{"compound": "Cu2PdY3", "space_group": "Cmmm, No. 65", "method": "r²SCAN", "interband part of Im ε(ω) at a photon energy of 3 eV": 5.9, "interband part of Im ε(ω) at a photon energy of 5 eV": 9.9}
{"compound": "Pt3RhSb4", "space_group": "P2/m, No. 10", "method": "r²SCAN", "average Bader volume per Rh atom [Å^3]": 18.0, "average Bader volume per Pt atom [Å^3]": 21.0, "average Bader volume per Sb atom [Å^3]": 20.6}